Computed values

According to r²SCAN ΔSCF, a defect pair of germanium-site yttrium and germanium-site yttrium in alpha-quartz GeO2 (charge 0, atom: Y with 6 O at 2.10 to 2.85 Å, part of the defect) (remark: such values missed their lab check, which had only other elements) has an Y 3d core-level binding energy shift relative to substitutional Y on the Ge site in charge state -1 of 1.25 eV, an Y 3d initial-state CLS vs. Y_Ge (q = -1) of 1.28 eV and a final-state component of the Y 3d CLS (vs. Y_Ge with q = -1) of -0.03 eV.

According to PBEsol ΔSCF on r²SCAN geometries, a defect pair of hafnium-site tungsten and zirconium-site yttrium in HfZrO4 (No. 7) (polar orthorhombic phase, Hf and Zr in alternate (001) planes, charge +1, atom: Y with 8 O at 2.21 to 3.00 Å, part of the defect) (remark: such values missed their lab check, which had only other elements) has an Y 3d core-level binding energy shift relative to substitutional Y on the Hf site in charge state -1 of 0.48 eV.